Calculated properties

r2SCAN+U run on MnO(OH) (#4) finished: current spin polarization P (maximized over direction) = 0.0 %, maximum altermagnetic splitting ΔE_max = 0.00 eV, average altermagnetic spin splitting = 0.000 eV, altermagnetic (AM) stabilisation energy ΔE = min(E_non-AM) − min(E_AM) = -32.4 meV per magnetic atom